Calculated properties

Ir2Cu3 (space group R-3m) | PBEsol | shear modulus G: 112 GPa | elastic modulus: 290 GPa
KZr5N6 (space group P-3m1) | r2SCAN | shear modulus G: 106 GPa | elastic modulus: 267 GPa
rocksalt strontium telluride (space group Fm-3m) | r2SCAN+rVV10 | shear modulus G: 23 GPa | elastic modulus: 58 GPa
lithium beryllium silicate (Li2BeSiO4) (space group I-4) | r2SCAN | shear modulus G: 76 GPa | elastic modulus: 188 GPa
Sc2NiCu (space group Fm-3m) | r2SCAN+rVV10 | shear modulus G: 44 GPa | elastic modulus: 116 GPa
Y2TeSe (space group R-3m) | r2SCAN+rVV10 | shear modulus G: 33 GPa | elastic modulus: 86 GPa
Zn5Ga12O2N14 (space group Imm2) | r2SCAN | shear modulus G: 33.1 GPa | elastic modulus: 89.8 GPa
CsKAs (space group P4/mbm) | r2SCAN+rVV10 | shear modulus G: 7 GPa | elastic modulus: 16 GPa
Mg7Si2B10 (space group Pmn2_1) | r2SCAN | shear modulus G: 81 GPa | elastic modulus: 198 GPa
Sc4HfN5 (space group I4/m) | r2SCAN | shear modulus G: 179 GPa | elastic modulus: 425 GPa
Li3Ti5N8 (space group R-3m) | r2SCAN | shear modulus G: 143 GPa | elastic modulus: 347 GPa
Fe2CoNi (space group Pmmm) | r2SCAN | shear modulus G: 66 GPa | elastic modulus: 177 GPa
potassium molybdate (K2MoO4) (space group C2/m) | r2SCAN+rVV10 | shear modulus G: 12 GPa | elastic modulus: 31 GPa
MgHg2 (space group I4/mmm) | r2SCAN | shear modulus G: 12 GPa | elastic modulus: 33 GPa
NaBe6Al4SbO15 (space group R3m) | r2SCAN | shear modulus G: 125 GPa | elastic modulus: 306 GPa
HoCu3CrTi3O12 (space group P2/c) | r2SCAN+U | shear modulus G: 123 GPa | elastic modulus: 314 GPa
aluminum antimonide (AlSb) | r2SCAN | shear modulus G: 33 GPa | elastic modulus: 82 GPa [experimental value: shear modulus 32.5 GPa (isotropic average), Young's modulus 79.4 GPa (zincblende, isotropic polycrystal average)]
rubidium auride (RbAu) (space group Fm-3m) | r2SCAN | shear modulus G: 5 GPa | elastic modulus: 13 GPa
MgBeO2 (space group I-42d) | r2SCAN | shear modulus G: 76 GPa | elastic modulus: 197 GPa
Tl2Ni2O7 (space group Imma) | r2SCAN+U | shear modulus G: 94 GPa | elastic modulus: 244 GPa
MgAu2O4 (space group I4_1) | r2SCAN | shear modulus G: 59 GPa | elastic modulus: 151 GPa
U4MoCr (space group P6/mmm) | LDA | shear modulus G: 110 GPa | elastic modulus: 281 GPa
CoIrSb6 (space group Pccm) | r2SCAN | shear modulus G: 67 GPa | elastic modulus: 163 GPa
TmCuZnS3 (space group P-1) | r2SCAN+rVV10 | shear modulus G: 30 GPa | elastic modulus: 77 GPa
PbMnSBr2 (space group Cmcm) | r2SCAN+U+rVV10 | shear modulus G: 20 GPa | elastic modulus: 50 GPa
ScAl2B6 (space group P6/mmm) | r2SCAN | shear modulus G: 109 GPa | elastic modulus: 277 GPa
Ba3SrBi3 (space group R3c) | r2SCAN+rVV10 | shear modulus G: 14 GPa | elastic modulus: 36 GPa
Cs2K2Se (space group R-3m) | r2SCAN | shear modulus G: 3 GPa | elastic modulus: 8 GPa
LiCaO (space group P4/nmm) | r2SCAN | shear modulus G: 39 GPa | elastic modulus: 96 GPa
Co4Cr2O9 (space group P-3c1) | r2SCAN | shear modulus G: 146 GPa | elastic modulus: 367 GPa
MgCdInAsSe2 (space group P63mc) | r2SCAN | shear modulus G: 20 GPa | elastic modulus: 53 GPa
BaBe8As2P4 (space group Immm) | r2SCAN+rVV10 | shear modulus G: 65 GPa | elastic modulus: 154 GPa